DFT results

formula	symmetry	system	theory	remark	result
NiAlF6	R-3, rhombohedral	double counting: following, kelvin: 600	PBEsol+DMFT at 600 K	-	magnetic-ion character at the poorer band edge in DMFT, set to 0 if gapless or if a wide band determines the gap 71 %
VNiSb	F-43m, cubic	double counting: fixed, kelvin: 600	PBEsol+DMFT at 600 K with a fixed double counting	-	magnetic-ion character at the poorer band edge in DMFT, set to 0 if gapless or if a wide band determines the gap 0.0 %
iron(III) bromide (FeBr3)	R-3, rhombohedral	double counting: following, kelvin: 600	PBEsol+DMFT at 600 K with no U on the anions	-	magnetic-ion character at the poorer band edge in DMFT, set to 0 if gapless or if a wide band determines the gap 17 %
SrLaNi4Pt6	P6/mmm, hexagonal	double counting: fixed, kelvin: 600	PBEsol+DMFT at 600 K with a fixed double counting	-	magnetic-ion character at the poorer band edge in DMFT, set to 0 if gapless or if a wide band determines the gap 0.0 %
Pr3MnBi5	P63/mcm, hexagonal	double counting: fixed, kelvin: 600	PBEsol+DMFT at 600 K with a fixed double counting	4f levels left out	magnetic-ion character at the poorer band edge in DMFT, set to 0 if gapless or if a wide band determines the gap 0.0 %
LuCo5	P6/mmm	double counting: fixed, kelvin: 600	PBEsol+DMFT at 600 K with a fixed double counting	-	magnetic-ion character at the poorer band edge in DMFT, set to 0 if gapless or if a wide band determines the gap 0.0 %; mean persistent Co moment (DMFT) 0.7 μB
Cu2NiSnS4	C2	double counting: fixed, kelvin: 600	PBEsol+DMFT at 600 K with a fixed double counting	-	magnetic-ion character at the poorer band edge in DMFT, set to 0 if gapless or if a wide band determines the gap 0.0 %
manganese aluminate spinel	Fd-3m, cubic	double counting: following, kelvin: 600	PBEsol+DMFT at 600 K	-	magnetic-ion character at the poorer band edge in DMFT, set to 0 if gapless or if a wide band determines the gap 0.0 %; mean persistent Mn moment (DMFT) 4.8 μB